Calculated properties

formula  symmetry  case  theory  remark  result
Si3GeSn2  No. 156  -3% biaxial strain parallel to (0001), zero out-of-plane strain  mBEEF  -  calculated bandgap energy 0.00 eV
CrN  I4/mmm  -3% uniaxial strain along [100]  DFT-PBEsol  -  net spin moment 0.00 μ_B/atom
Fe3Ni4  No. 146  -  MACE-MPA-0 (machine-learned potential)  -  formation energy per atom -0.01 eV/atom
MgCdHg4Se2Te4  C2  -  MACE-MPA-0+D3(BJ) (machine-learned potential)  doubtful: it relaxed to a cell whose proportions differ from the given one's by over 8%  V/N 28.9 Å^3/atom